Calculated properties

formula & case & functional & remark & result \\
\hline
N_O near the a-HfO2/a-InGaZn4O7 interface & d = 1.9 Å from interface 2 into a-InGaZn4O7, first shell 1 Ga / 1 In / 2 Zn & HSE06 hybrid DFT & one site in one model; a metastable level; includes a wider rearrangement of the stack; not converged with the cell's size; this method missed its lab check & transition level above valence band of amorphous InGaZn4O7 (+2/+1) 1.44 eV; transition level below conduction band of amorphous InGaZn4O7 (+2/+1) 1.04 eV; transition level above valence band of amorphous HfO2 (+2/+1) 1.46 eV; transition level below conduction band of amorphous HfO2 (+2/+1) 4.09 eV; transition level above valence band of amorphous InGaZn4O7 (+1/0) 1.02 eV; transition level below conduction band of amorphous InGaZn4O7 (+1/0) 1.45 eV \\
interstitial C near the interface of amorphous Al2O3 on amorphous InGaZn4O7 & 1.3 Å into the amorphous Al2O3 from interface 2, bonded to 2 O + 1 Zn at charge +2, bonded to 1 Al + 1 In + 2 O at charge 0 & TASK & one site in one model; includes a wider rearrangement of the stack; not converged with the cell's size; its depth differs with its charge; the same calculation in HSE06 missed its lab check & transition level above valence band of amorphous InGaZn4O7 (+2/0) 2.22 eV \\